[BEEF-vdW] AuPt2Zn6 (C2/m): DOS near EF (about ±0.2 eV) = 0.266 states/eV per atom
[HSE06] HfN3VZr(010) slab (Imm2), 4.4 Å thick film: DOS near EF (about ±0.2 eV) = 0.251 states/eV per atom, spin polarization near the Fermi level = -32.59 %, highest spin moment of any atom = 2.086 Bohr magnetons
[LDA] Mo2Ta2W3, film, in (10-11) orientation,, ca. 11 Å thick, in the ordered crystal's own setting, outermost Ta sites occupied by Ti: DOS near EF (about ±0.2 eV) = 0.773 states/eV per atom
[PBEsol] MnPt2Ni9 (P-3m1), (0001) surface, 6.2 Å film: DOS near EF (about ±0.2 eV) = 1.476 states/eV per atom, highest spin moment of any atom = 3.402 Bohr magnetons
[LDA] Hf3N (R-3c): DOS near EF (about ±0.2 eV) = 0.719 states/eV per atom
[r2SCAN+SOC] Ca4Zn3Sn (R-3m), (10-10) surface, 7.5 Å film: DOS near EF (about ±0.2 eV) = 0.672 states/eV per atom
[LDA] Cu2GeHgSe2Te2(110) slab (Fmm2), 8.9 Å thick film: DOS near EF (about ±0.2 eV) = 0.381 states/eV per atom
[r2SCAN] AsNbNi(100) slab (Pnma), 12.5 Å thick film: DOS near EF (about ±0.2 eV) = 0.620 states/eV per atom
[HSE06] AgAuZr4(110) slab (P4/mmm), 6.9 Å thick film: DOS near EF (about ±0.2 eV) = 1.033 states/eV per atom
[r2SCAN] CoFe2Mn2 (R-3m): DOS near EF (about ±0.2 eV) = 1.412 states/eV per atom
[r2SCAN] ScAu3 (Pmmn), (001) surface, 10.0 Å film: DOS near EF (about ±0.2 eV) = 0.430 states/eV per atom
[HISS+SOC] V2W, film, in (10-10) orientation,, ~11 Å slab cut parallel to the {211} planes of the cubic parent structure: DOS near EF (about ±0.2 eV) = 0.626 states/eV per atom
[r2SCAN+SOC] C5TaTi4(001) slab (I4/m), 6.5 Å thick film: DOS near EF (about ±0.2 eV) = 0.183 states/eV per atom
[r2SCAN+rVV10] CoNiPt2(110) slab (Pmm2), 4.3 Å thick film: DOS near EF (about ±0.2 eV) = 0.972 states/eV per atom, spin polarization near the Fermi level = -60.45 %, highest spin moment of any atom = 2.298 Bohr magnetons
[rMS-RPBEl] Ga2S4Sb(100) slab (I4/m), 7.2 Å thick film: DOS near EF (about ±0.2 eV) = 0.701 states/eV per atom
[LDA] CuO4Sn3 (Amm2), 2D sheet, layer count 1: DOS near EF (about ±0.2 eV) = 0.108 states/eV per atom